First-principles data

When AgAl2O4 (P21/m) is calculated with r2SCAN, the Wulff area fraction of the main facet family is 68 % and the Wulff shape elongation is 1.02.
When K2VSbSe2S3 (Pnma) is calculated with r2SCAN+rVV10, the shear modulus is 8 GPa and the Young's modulus is 20 GPa.
We ran HSE06 on Y3TaO7 (C2221) and found that its magnetic moment is 0.0 μB per atom.
We ran r2SCAN on PbO (Pnma) and found that its compression modulus is 18 GPa. Experiment gives PbO (massicot, Pbcm) a bulk modulus of 22.7 GPa (single crystal, isothermal, single-crystal XRD compression).
We ran r2SCAN+rVV10 on NiGa2Se4 (P-3m1, no. 164) and found that its largest atomic magnetic moment is 1.32 μB, its μ_0M_s is 0.00 T and its E(lowest non-FM order) − E(FM) is -61 meV per magnetic atom.
When NaYTe2 (R-3m, no. 166) is calculated with r2SCAN+rVV10, the calculated energy band gap is 1.5 eV.
When Be (P6_3/mmc, no. 194) is calculated with r2SCAN+rVV10, the shear modulus is 160 GPa and the Young's modulus is 336 GPa. Experiment gives Be (70-layer polytype, P63/mmc) a Young's modulus of 287 GPa (298 K, I-70H grade). Experiment gives Be (hcp, P63/mmc) a shear modulus of 143 GPa.
We ran r2SCAN+rVV10 on W7S22 (P1, no. 1) and found that its compression modulus is 34 GPa.
When KHg4In2 (I4/mmm, no. 139) is calculated with r2SCAN, the density is 9.26 g/cm³, the formation energy with respect to competing phases is 46 meV/atom, the E_coh is 1.21 eV per atom and the density of states at the Fermi energy is 0.34 per eV per atom.
When Ca2Sn5Te8 (P4/mmm, no. 123) is calculated with r2SCAN, the magnetic moment is 0.0 μB per atom.
When CaCeY7Mn7O24 (P1, no. 1) is calculated with r2SCANh, the magnetic moment is 0.7 μB per atom.
When LiCuO2 (C2/m) is calculated with r2SCAN+U, the magnetic moment is 0.0 μB per atom.
We ran r2SCAN+rVV10 on the ordered Mg0.375Cd0.375Zn0.25S (21-31) surface (R3m, no. 160) and found that its specific surface energy is 0.8 J/m².
When Ba2Gd5Bi2Te5 (I4/mmm, no. 139) is calculated with r2SCAN, the largest atomic magnetic moment is 7.12 μB, the μ_0M_s is 0.00 T, the absolute spin polarisation at the Fermi level is 0.00 % and the E(lowest non-FM order) − E(FM) is -29 meV per magnetic atom.
When the Y7Ga16Sb (102) surface (Amm2, no. 38) (differently terminated) is calculated with r2SCAN, the specific surface energy is 0.9 J/m².
We ran HSEsol on HfNI (Pmmn) and found that its magnetic moment is 0.0 μB per atom.
We ran r2SCAN on K2PdAs2S5 (Cmcm, no. 63) and found that its formation energy per atom is -0.6 eV per atom.
We ran r2SCAN+U on Na20CoMo9O40 (I-4, no. 82) (remark: the magnetic order is undecided) and found that its magnetic moment is 0.0 μB per atom.
When the (10-13) surface of NiCuSb2 (P-3m1) (no spin) is calculated with r2SCAN, the specific surface energy is 0.8 J/m².
We ran r2SCAN on Rh5In6 (Immm, no. 71) and found that its magnetic moment is 0.0 μB per atom.
When TaAg55Al8 (P4/mmm, no. 123) is calculated with r2SCAN, the compression modulus is 107 GPa.
When CsAg2Se2 (I4/mmm, no. 139) is calculated with r2SCAN, the formation energy per atom is -0.6 eV per atom.
When Ta3MoS8 (Pma2) is calculated with r2SCAN+rVV10, the density is 6.36 g/cm³, the formation energy with respect to competing phases is 45 meV/atom, the E_coh is 5.75 eV per atom and the density of states at the Fermi energy is 0.21 per eV per atom.
We ran r2SCAN on Li3PtAg5Sn3 (P3m1, no. 156) and found that its shear modulus is 22 GPa and its Young's modulus is 59 GPa.